DFT results

- amorphous indium zinc oxide with an atomic In:Zn ratio of 1:1, O atom (bonded to 2 In and 2 Zn; 3.64 Å from the defect) at interstitial H (charge -1; as a hydroxyl; nearest metals Zn at 2.3 Å, In at 2.5 Å, Zn at 2.5 Å, Zn at 2.7 Å and In at 3.0 Å): LAK on r²SCAN geometries (remark: such values missed their lab check; a learned potential made the glass; it may ionize in a larger cell; metals trap two of the electrons, and in HSE06 such forms are almost never as stable as charge +1; includes a lasting rearrangement of the glass) ¹⁷O QCC (C_Q) -1.02 MHz
- clean rutile SnO$_2$(110), band of the Sn-O stretch of O bonded to Mo and two Sn (3 modes per cell) at the reacting site after the step MoO2Cl2 → MoO2Cl* + Cl*, cell area 1.3 nm²: rev-vdW-DF2 (remark: such values missed their lab check in r2SCAN+rVV10; the product may have lower forms; less sure, as it couples to atoms that were held) mean harmonic wavenumber weighted by IR intensity 467 cm^-1
- Hf$_{0.25}$Zr$_{0.75}$O$_2$ in the tetragonal P42/nmc structure with Mg replacing 3.12% of the cations, charge-balanced by vacancies on 1.56% of the O sites, relaxed lattice parameters and positions (zero stress), one Zr$_{24}$Hf$_7$MgO$_{63}$ SQS, no configurational averaging: hybrid DFT (HSE06) (remark: not checked against measurements) shortest pseudocubic lattice parameter 5.072 Å, intermediate pseudocubic lattice parameter 5.072 Å, length of the longest pseudocubic cell edge 5.184 Å
- Al in Fm-3m, Br trapped at a vacancy, Br next to 12 Al, including the vacancy's formation, Br taken from HBr with release of H2: DFT (r2SCAN) (remark: not checked against measurements) solution energy E$_{sol}$ excluding zero-point energy 2.77 eV, ZPE-corrected solution energy 2.76 eV
- aminated monoclinic HfO2(001), with 3.8 bridging NH2 and 3.8 bridging OH per nm², reaction N-H* + AlMe3 → N-AlMe2* + CH4 (first ligand exchange), 1.06 nm² cell: r²SCAN+rVV10 d(Al–N) of the new bond in the product 1.90 Å
- amorphous gallium zinc oxide with an atomic Ga:Zn ratio of 5:1, Ga atom (bonded to 5 O; 2.51 Å from the defect) at interstitial H (charge -1; as a hydroxyl; nearest metals Zn at 2.5 Å, Ga at 2.5 Å, Zn at 2.6 Å, Ga at 2.8 Å and Ga at 3.0 Å): DFT (r2SCAN) (remark: not checked against measurements; a learned potential made the glass; metals trap two of the electrons; without the cell's charged background, about 0.2 eV higher per unit of positive charge; with the core hole its sign may differ) Ga 1s binding energy shift in the initial-state approximation, relative to the Ga mean in the pristine film 0.05 eV, initial-state ΔBE(Ga 1s) vs. the same atom without the defect 0.21 eV
- SiHMe3 adsorbed on GaN(0001), with OH on three in four of the top Ga atoms and H2O on the rest, molecularly adsorbed at 0.95 per nm²: r²SCAN+rVV10 (remark: the slab has an unscreened polarization field; the surface is metastable, as it has a lower form) E$_{def}$,surf 0.01 eV, adsorbate preparation energy 0.01 eV, interaction energy of adsorbate and substrate frozen in their adsorbed geometries -0.38 eV, dispersion component of the adsorption energy from the nonlocal correlation functional -0.26 eV
- amorphous phase of InGaZnO$_4$ (3 K/ps quench), O atom (of a hydroxyl; neighbours Zn at 2.00 Å (which has 3 O), In at 2.08 Å (6 O); H at 0.967 Å; 0.97 Å from the defect) at interstitial H (charge -1; as a hydroxyl; nearest metals Zn at 2.5 Å, In at 2.5 Å, Zn at 2.5 Å, In at 2.6 Å and Zn at 2.6 Å): HSE06 ΔSCF on r²SCAN geometries (remark: a learned potential made the glass; it may ionize in a larger cell; metals trap two of the electrons, and in HSE06 such forms are almost never as stable as charge +1; includes a lasting rearrangement of the glass; without the cell's charged background, about 0.2 eV higher per unit of positive charge) ΔE$_B$(O 1s) with respect to the pristine-film O average 0.58 eV